Computed values

1. wurtzite BeO, Cl$_{O}$ center, q = +1: r2SCAN distance between Cl and its 3 nearest Be neighbours 1.99 Å, stretching force constant between chlorine and each of its 3 nearest beryllium atoms 5.5 eV/Å², d(Cl–Be) for the 4th nearest Be atom 2.04 Å, bond-stretching force constant k between Cl and its 4th closest Be atom 3.6 eV/Å²